{"compound": "O vacancy in a-InGaZnO4 (quench rate 3 K/ps)", "system": "168-atom sample no. 7", "method": "HISS", "remark": "a learned potential made the glass; not checked against measurements", "thermodynamic (+2/0) level measured downwards from the conduction band minimum, with the site optimized separately for each charge state [eV]": 0.35}